DFT-PBEsol gives a neutral germanium-on-selenium antisite in Sn2GeSeTe2 (space group P3m1, No. 156) (24-atom supercell) a mean outward displacement of first-shell atoms from the defect site of -0.116 Å and a largest displacement of a host atom of 0.161 Å.
DFT-PBE gives B1 yttrium nitride (remark: doubtful: the gap is so narrow that the bands may be inverted) a CBM effective mass of 0.16 m₀.
PET-MAD-S 1.6 (machine-learned potential) predicts that Cu substituting for Ir in C15 YIr2 (space group Fd-3m) (1 in 16) has an energy of substitution of 0.50 eV.
DFT-r2SCAN predicts that lead replacing aluminum (site 1 of 2) in GaAl5N6 (space group P31m, No. 157) (substitution level 1/15) has a total magnetic moment per cell of 1 μ_B and a largest local magnetic moment (spin contribution) of 0.192 μ_B.
PW91 gives MgZnO2 (space group R-3m, No. 166) an E_form of -2.16 eV per atom.
r2SCAN+rVV10 gives PdCo2IrSi8 (space group P2/m, No. 10) a computed band gap of 0.00 eV.
DFT-PBEsol predicts that a neutral vacancy on the hafnium sublattice in Hf2CN (space group R-3m, No. 166) (52-atom supercell, elemental reference states) has a formation energy E_f of 5.47 eV.
PET-OMat-S+D3(BJ) (machine-learned potential) predicts that arsenic replacing sulfur (site 1 of 3) in HfZrS3Se (space group P3m1, No. 156) (substitution level 1/12) has an energy of substitution of 2.83 eV.